DFT results

cristobalite-like GeSe$_{2}$ in I-42d, Rh$_{Ge}$
functional: r2SCAN+rVV10
shortest Rh–Se bond length, q = +1: 2.33 Å
Δr(Rh) from the lattice site, q = +1: 0.02 Å
shortest Rh–Se bond length, q = 0: 2.35 Å
Δr(Rh) from the lattice site, q = 0: 0.24 Å
shortest Rh–Se bond length, q = -3: 2.40 Å
Δr(Rh) from the lattice site, q = -3: 0.58 Å